Simulation summary

When EuIn$_{4}$ (C2/m) is calculated with DFT (PBE), the calculated density is 7.16 g/cm³, the energy above the convex hull of competing phases is 38 meV/atom, the cohesive energy E$_{c}$ is 2.53 eV atom⁻¹ and the electronic DOS g(E$_{F}$) is 0.51 per eV per atom. We ran DFT (r2SCAN) on Na$_{2}$PbHfF$_{8}$ (I-4) and found that its calculated density is 5.67 g/cm³, its energy above the convex hull of competing phases is 26 meV/atom and its cohesive energy E$_{c}$ is 4.89 eV atom⁻¹.